DFT results

## β-Si$_3$N$_4$, carbon interstitial (C$_\text{i}$), charge +3, spin 1/2, about Cs symmetry, nucleus: Si with 4 N at 1.70 to 1.87 Å, 2.35 Å from the atom with the most spin, mean of 2 alike
r2SCAN on HSE06 geometries results
Voronoi spin population of the atom: 0.025 electrons

## 4H-SiC, boron interstitial (B$_\text{i}$), 4H polytype, charge +2, spin 1/2, about C3v symmetry, nucleus: Si with 4 C at 1.87 to 1.94 Å, 2.46 Å from the atom with the most spin, mean of 3 alike
DD-PBE0 on HSE06 geometries results
Voronoi spin population of the atom: 0.044 electrons

## zinc-blende GaAs in F-43m, N on As's site next to a vacancy of As, charge 0, spin 1/2, about C1 symmetry, nucleus: Ga with 1 N at 2.07 Å and 2 As at 2.56 Å, with the most spin
PBEsol on HSE06 geometries results
remark: this charge is never the stable one
Voronoi spin population of the atom: 0.337 electrons

## diamond cubic Si in Fd-3m, Ag on Si's site next to interstitial H, charge +1, spin 1/2, about C1 symmetry, nucleus: Si with 3 Si at 2.31 to 2.38 Å and 1 Ag at 2.40 Å, 4.16 Å from the atom with the most spin
HSE06 hybrid DFT results
Voronoi spin population of the atom: 0.096 electrons
N$_s$↑ − N$_s$↓ in the atom's PAW sphere: 0.003 electrons
p-projected spin magnetization within the atom's PAW sphere: 0.037 electrons
d-projected spin magnetization within the atom's PAW sphere: 0.002 electrons

## zinc-blende GaP in F-43m, vacancy of Ga next to a vacancy of P, charge +1, spin 1/2, about Cs symmetry, nucleus: Ga with 4 P at 2.34 to 2.41 Å, 5.77 Å from the atom with the most spin, mean of 2 alike
PBEsol on HSE06 geometries results
Voronoi spin population of the atom: 0.017 electrons

## alpha-quartz SiO$_2$, germanium-boron pair (Ge$_\text{Si}$–B$_\text{Si}$), charge 0, spin 1/2, about C1 symmetry, nucleus: Si with 4 O at 1.61 to 1.62 Å, 3.33 Å from the atom with the most spin
r2SCAN on HSE06 geometries results
Voronoi spin population of the atom: 0.000 electrons

## zircon-type ZrSiO$_4$, vacancy on the zirconium sublattice (V$_\text{Zr}$), charge -3, spin 1/2, about Cs symmetry, nucleus: Si with 4 O at 1.58 to 1.66 Å, 3.24 Å from the atom with the most spin
r2SCAN on HSE06 geometries results
remark: this charge is never the stable one; the state is in doubt
Voronoi spin population of the atom: -0.001 electrons

## monoclinic HfO2 in P21/c, interstitial H, charge 0, spin 1/2, about C1 symmetry, nucleus: Hf with 7 O at 2.05 to 2.26 Å and 1 H at 2.13 Å, 2.13 Å from the atom with the most spin
HSE06 hybrid DFT results
remark: this charge is never the stable one
Voronoi spin population of the atom: 0.048 electrons
N$_s$↑ − N$_s$↓ in the atom's PAW sphere: 0.001 electrons
p-projected spin magnetization within the atom's PAW sphere: 0.004 electrons
d-projected spin magnetization within the atom's PAW sphere: 0.052 electrons

## B4 ZnO, vacancy-silicon pair (V$_\text{Zn}$–Si$_\text{Zn}$), charge +1, spin 1/2, about C1 symmetry, nucleus: Zn with 4 O at 1.97 to 1.98 Å, 3.56 Å from the atom with the most spin
r2SCAN on HSE06 geometries results
Voronoi spin population of the atom: 0.001 electrons

## sinoite (Si$_2$N$_2$O), vacancy-carbon pair (V$_\text{N}$–C$_\text{N}$), charge +3, spin 1/2, about C1 symmetry, nucleus: C with 3 Si at 1.75 to 1.85 Å, part of the defect and with the most spin
r2SCAN on HSE06 geometries results
Voronoi spin population of the atom: 0.793 electrons

## c-In$_2$O$_3$, vacancy-titanium pair (V$_\text{In}$–Ti$_\text{In}$), charge -1, spin 1/2, on the In site with 6 O at a mean 2.18 Å and the In site with 6 O at a mean 2.19 Å, about C1 symmetry, nucleus: In with 6 O at 2.13 to 2.23 Å, 4.7 Å from the atom with the most spin
HSE06 hybrid DFT results
remark: this charge is never the stable one
Voronoi spin population of the atom: 0.000 electrons
N$_s$↑ − N$_s$↓ in the atom's PAW sphere: -0.001 electrons
d-projected spin magnetization within the atom's PAW sphere: 0.001 electrons

## HfSiO4 in I41/amd, vacancy of O, charge -3, spin 1/2, about Cs symmetry, nucleus: Si with 3 O at 1.77 to 1.78 Å and 1 Hf at 2.53 Å, 2.53 Å from the atom with the most spin
PBEsol on HSE06 geometries results
remark: the state is in doubt
Voronoi spin population of the atom: 0.209 electrons

## wurtzite AlN, vacancy-oxygen pair (V$_\text{Al}$–O$_\text{N}$), charge +1, spin 3/2, about Cs symmetry, nucleus: Al with 4 N at 1.87 to 1.88 Å, 1.88 Å from the atom with the most spin, mean of 2 alike, the higher in isotropic coupling's size of 2 such
HSE06 hybrid DFT results
remark: a state with opposed spins is lower; the ground state is unsure
Voronoi spin population of the atom: 0.001 electrons
N$_s$↑ − N$_s$↓ in the atom's PAW sphere: -0.003 electrons
p-projected spin magnetization within the atom's PAW sphere: -0.005 electrons
d-projected spin magnetization within the atom's PAW sphere: 0.005 electrons

## cubic Y$_2$O$_3$, vacancy on the yttrium sublattice (V$_\text{Y}$), charge -2, spin 1/2, on the Y site with 6 O at a mean 2.28 Å, about C1 symmetry, nucleus: Y with 6 O at 2.11 to 2.41 Å, 2.41 Å from the atom with the most spin
HSE06 hybrid DFT results
remark: this charge is never the stable one
Voronoi spin population of the atom: -0.005 electrons
N$_s$↑ − N$_s$↓ in the atom's PAW sphere: -0.001 electrons
p-projected spin magnetization within the atom's PAW sphere: -0.002 electrons
d-projected spin magnetization within the atom's PAW sphere: -0.006 electrons
f-electron spin density integrated over the atomic PAW sphere: 0.001 electrons

## wurtzite GaN in P6$_3$mc, hydrogen-iron pair (H$_\text{i}$–Fe$_\text{Ga}$), charge +1, spin 5/2, about C3v symmetry, nucleus: Fe with 4 N at 1.91 to 2.21 Å, 1 H at 2.04 Å and 3 Ga at 2.65 Å, part of the defect and with the most spin
PBEsol on HSE06 geometries results
Voronoi spin population of the atom: 3.642 electrons

## hexagonal La2O3 in P-3m1, interstitial H next to interstitial O, charge 0, spin 1/2, about Cs symmetry, nucleus: La with 8 O at 2.34 to 3.02 Å, 2.39 Å from the atom with the most spin
HSE06 hybrid DFT results
remark: this charge is never the stable one
Voronoi spin population of the atom: -0.009 electrons
p-projected spin magnetization within the atom's PAW sphere: -0.001 electrons
d-projected spin magnetization within the atom's PAW sphere: -0.005 electrons
f-electron spin density integrated over the atomic PAW sphere: -0.001 electrons